Computed values

MACE-MPA-0 (machine-learned potential) run on BaAgGa3 [#42] finished: atomic volume = 23.6 Å3/atom
DFT-r2SCAN run on Al6As5Sb [#115], at 1 GPa finished: ΔV/V = -1.336 %
DFT (LDA) run on LiGaTe2 (lithium gallium ditelluride) [#156] (remark: doubtful: it includes the strain energy of another functional's geometry) finished: formation energy = -0.29 eV/atom
DFT-r2SCAN run on CdZn3Se3Te [Cm] finished: min. optical phonon freq. at Γ (imag. as negative) = 32.18 cm⁻¹